Computed values

PBEsol gives a 2D sheet of PbSe (under an in-plane biaxial strain of -1%) a conduction-band effective mass of 0.11 m_e.

PBE+D3(BJ) gives Al4S3Se3 [P2/m] (+1.5% uniaxial strain along [100], other dimensions held) a conduction-band effective mass of 0.29 m_e.

rev-vdW-DF2 predicts that Ga2PBr [#187] has a conduction-band effective mass of 0.60 m_e.

vdW-DF-C09 predicts that Mo2Se3Te [P3m1] (+1% uniaxial strain along [11-20]) (remark: doubtful) has a conduction-band effective mass of 0.57 m_e.